Calculations on the (010) surface of Mg4ZnO5 (space group Immm) (6.3 Å film) with DFT (LDA) yield an electron affinity of 2.2 eV.
Calculations on the (100) surface of SnSi3 (space group Pmma) (4.0 Å film, hydrogen-capped) with DFT (LDA) yield a computed smallest direct gap of 1.420 eV.
Calculations on the (100) surface of CuAlH4 (space group Cmmm) (5.9 Å film) with WC (remark: doubtful: it includes the strain energy of another functional's geometry) yield a surface energy of 0.9 J/m².
Calculations on a (100)-oriented surface of ordered FeGe0.5Si0.5 (space group No. 4) (4.6 Å thin film) with PET-OMat-S (machine-learned potential) yield a surface energy of 1.4 J/m².
With DFT (PBE), we obtain for Mn3Ni6InGa2 (space group No. 164) a computed band gap of 0.0 eV.
Calculations on an O_{N} center (next to 2 Ti and 4 Zr) in Zr4TiCN4 (space group No. 71) (12.5% O substitution) with TPSS yield a density of states within about 0.4 eV of the Fermi level of 0.334 states/eV per atom.
With vdW-DF-cx, we obtain for a neutral V_{N} center in rock salt zirconium nitride (N-rich limit, 32-atom supercell) (remark: doubtful: it includes the strain energy of another functional's geometry) a defect formation energy of 3.7 eV.
Calculations on Bi substituting for Sn in ZrSnSe4 (space group P-3m1) (1 in 4) with SevenNet-0+D3(BJ) (machine-learned potential) yield a substitution energy of 0.7 eV.
Calculations on Ni3AgIn8 (space group No. 89) with SevenNet-0 (machine-learned potential) yield a transverse speed of sound in a polycrystal of 1.056 km/s and an elastic Debye temperature of 130.8 K.
With SevenNet-0 (machine-learned potential), we obtain for Pb substituting for In in ScInN2 (space group R-3m) (under -2% of biaxial strain in the (0001) plane ({111} on the underlying cubic axes), 1 in 7) a substitution energy of 2.1 eV.
With RPBE, we obtain for ordered GeTe0.25S0.75 (space group No. 221) (remark: doubtful: the cell and its end members may not have kept one structure) an energy of mixing from GeS and GeTe in the Fm-3m structure of 81.64 meV/atom.
Calculations on a (11-20)-oriented surface of L11 NiCu (7.4 Å thin film) with DFT (PBEsol) yield a density of states within about 0.2 eV of the Fermi level of 1.018 states/eV per atom, a spin polarisation near the Fermi level of -62.87 % and a largest spin moment on one atom of 0.573 μB.
With DFT (PBE), we obtain for Nb5Se4 (space group I4/m) a density of states within about 0.4 eV of the Fermi level of 0.530 states/eV per atom.
With r2SCAN+SOC, we obtain for the (110) surface of VNbN2 (space group Cmc21) (7.9 Å film) (remark: doubtful: it includes the strain energy of another functional's geometry) a surface energy of 3.2 J/m².
With DFT (PBEsol), we obtain for a (001)-oriented surface of OsO2 (osmium dioxide) (space group No. 136) (9.6 Å thin film) a density of states within about 0.2 eV of the Fermi level of 0.390 states/eV per atom.
With DFT (LDA), we obtain for a neutral V_{Zn} center (site 2 of 3) in Mg3Zn3S5Se (space group No. 156) (48-atom host supercell) (remark: doubtful: the moment doesn't fit the electron count, so bands are partly filled on this k-mesh) a net spin moment of the cell of 1.647 μB and a largest spin moment on one atom of 0.413 μB.